Calculated properties

IrCa4Li3N4 (space group No. 47) by r2SCAN → net moment 0.00 μB per atom
scheelite-type lutetium orthovanadate by r²SCAN, of the electrons alone, at long wavelengths → refractive index 2.201, birefringence 0.115
NiSiTe (space group No. 216) by PBEsol → density 6.60 g/cm³, states at Fermi level 0.21 per eV per atom
TlSe-type In0.5Ga0.5Te by HSE06 → density 5.93 g/cm³, energy above competing phases 90 meV/atom